DFT results

At the r2SCAN+rVV10 level, Ca(XeF2)4(AsF6)2 (P21) shows an avg. Bader vol. (Ca) of 11.2 Å³, an avg. Bader vol. (As) of 5.0 Å³, an avg. Bader vol. (Xe) of 31.8 Å³ and an avg. Bader vol. (F) of 15.0 Å³.
According to r2SCAN meta-GGA, tetragonal La-Ga-Al compound La6GaAl (I4/mmm) has an avg. Bader vol. (La) of 33.3 Å³, an avg. Bader vol. (Ga) of 31.8 Å³ and an avg. Bader vol. (Al) of 32.4 Å³.
According to r2SCAN meta-GGA, Ag2Zn8Ga (C2/m) has an avg. Bader vol. (Ag) of 17.8 Å³, an avg. Bader vol. (Zn) of 14.2 Å³ and an avg. Bader vol. (Ga) of 16.7 Å³.
According to r2SCAN+U+rVV10, trigonal rubidium lithium manganese chloride Rb3LiMn2Cl8 (P-3m1) has an avg. Bader vol. (Rb) of 28.9 Å³, an avg. Bader vol. (Li) of 3.6 Å³, an avg. Bader vol. (Mn) of 13.8 Å³ and an avg. Bader vol. (Cl) of 34.7 Å³.
At the r2SCAN meta-GGA level, monoclinic Cu-Ga compound CuGa (C2/m) shows an avg. Bader vol. (Cu) of 12.7 Å³ and an avg. Bader vol. (Ga) of 15.1 Å³.
According to r2SCAN meta-GGA, monoclinic trilithium diindium tris(phosphate) has an avg. Bader vol. (Li) of 3.2 Å³, an avg. Bader vol. (In) of 11.5 Å³, an avg. Bader vol. (P) of 2.8 Å³ and an avg. Bader vol. (O) of 15.9 Å³.
According to r2SCAN meta-GGA, tetragonal lanthanum magnesium gallium silicide LaMg2GaSi (I4mm) has an avg. Bader vol. (La) of 24.9 Å³, an avg. Bader vol. (Mg) of 7.3 Å³, an avg. Bader vol. (Ga) of 35.6 Å³ and an avg. Bader vol. (Si) of 35.9 Å³.
At the r2SCAN meta-GGA level, monoclinic palladium selenide Pd5Se (C2/m) shows an avg. Bader vol. (Pd) of 15.4 Å³ and an avg. Bader vol. (Se) of 15.3 Å³.
According to r2SCAN meta-GGA, stannite copper zinc tin selenide has an avg. Bader vol. (Cu) of 15.3 Å³, an avg. Bader vol. (Zn) of 15.0 Å³, an avg. Bader vol. (Sn) of 21.9 Å³ and an avg. Bader vol. (Se) of 29.3 Å³.
According to r2SCAN+rVV10, cubic Sr4GeP4 (P-43n) has an avg. Bader vol. (Sr) of 20.1 Å³, an avg. Bader vol. (Ge) of 15.0 Å³ and an avg. Bader vol. (P) of 37.0 Å³.
At the r2SCAN meta-GGA level, hexagonal Ca-Pd-Zn compound Ca2Pd6Zn9 (P6/mmm) shows an avg. Bader vol. (Ca) of 14.2 Å³, an avg. Bader vol. (Pd) of 21.5 Å³ and an avg. Bader vol. (Zn) of 16.6 Å³.
At the r2SCAN meta-GGA level, tetragonal calcium gold aluminum silicide Ca2Au3Al4Si (P-4m2) shows an avg. Bader vol. (Ca) of 14.2 Å³, an avg. Bader vol. (Au) of 35.2 Å³, an avg. Bader vol. (Al) of 9.3 Å³ and an avg. Bader vol. (Si) of 26.3 Å³.
According to r2SCAN+rVV10, rhombohedral rubidium thallium lead iodide RbTlPb2I6 (R3) has an avg. Bader vol. (Rb) of 30.7 Å³, an avg. Bader vol. (Tl) of 35.6 Å³, an avg. Bader vol. (Pb) of 26.7 Å³ and an avg. Bader vol. (I) of 54.3 Å³.
According to r2SCAN meta-GGA, orthorhombic Mg-Cu-Au compound Mg2CuAu8 (Immm) has an avg. Bader vol. (Mg) of 5.5 Å³, an avg. Bader vol. (Cu) of 10.9 Å³ and an avg. Bader vol. (Au) of 21.1 Å³.
At the r2SCAN meta-GGA level, tetragonal GaAlTeO6 (P42nm) shows an avg. Bader vol. (Ga) of 6.8 Å³, an avg. Bader vol. (Al) of 3.2 Å³, an avg. Bader vol. (Te) of 8.3 Å³ and an avg. Bader vol. (O) of 11.9 Å³.
According to r2SCAN meta-GGA, monoclinic calcium gallium silicide Ca8Ga2Si (C2/m) has an avg. Bader vol. (Ca) of 19.1 Å³, an avg. Bader vol. (Ga) of 60.2 Å³ and an avg. Bader vol. (Si) of 60.0 Å³.
According to r2SCAN+U, trigonal sodium lithium nickel fluoride Na2Li2NiF6 (P-31m) has an avg. Bader vol. (Na) of 7.9 Å³, an avg. Bader vol. (Li) of 2.8 Å³, an avg. Bader vol. (Ni) of 8.9 Å³ and an avg. Bader vol. (F) of 14.4 Å³.
At the r2SCAN meta-GGA level, monoclinic Ag-Zn-Ga compound Ag4Zn2Ga5 (C2/m) shows an avg. Bader vol. (Ag) of 17.8 Å³, an avg. Bader vol. (Zn) of 14.5 Å³ and an avg. Bader vol. (Ga) of 16.6 Å³.
According to r2SCAN meta-GGA, Cu3Ag (Cmmm) has an avg. Bader vol. (Cu) of 12.0 Å³ and an avg. Bader vol. (Ag) of 15.7 Å³.
At the r2SCAN+rVV10 level, tetragonal Cs2CeBr2Cl4 (I4/mmm) shows an avg. Bader vol. (Cs) of 38.1 Å³, an avg. Bader vol. (Ce) of 17.6 Å³, an avg. Bader vol. (Br) of 38.3 Å³ and an avg. Bader vol. (Cl) of 33.4 Å³.
At the r2SCAN+rVV10 level, Bi2Se2Cl7 (P4/n) shows an avg. Bader vol. (Bi) of 20.1 Å³, an avg. Bader vol. (Se) of 25.1 Å³ and an avg. Bader vol. (Cl) of 28.0 Å³.
At the r2SCAN meta-GGA level, tetragonal Hf-Ru-Ir compound Hf4Ru3Ir (I4/mmm) shows an avg. Bader vol. (Hf) of 12.7 Å³, an avg. Bader vol. (Ru) of 20.6 Å³ and an avg. Bader vol. (Ir) of 23.2 Å³.
According to r2SCAN+U, Ag4PuF10 (I4/m) has an avg. Bader vol. (Ag) of 16.6 Å³, an avg. Bader vol. (Pu) of 15.1 Å³ and an avg. Bader vol. (F) of 12.9 Å³.
According to r2SCAN meta-GGA, Co2RhAl3 (P4/mmm) has an avg. Bader vol. (Co) of 17.9 Å³, an avg. Bader vol. (Rh) of 21.1 Å³ and an avg. Bader vol. (Al) of 5.1 Å³.